Zr3Si2 (space group P4/mbm) | PET-OMAD-S (machine-learned potential) | E_form -0.96 eV per atom; vs measured: formation enthalpy = -385 kJ/mol (298 K)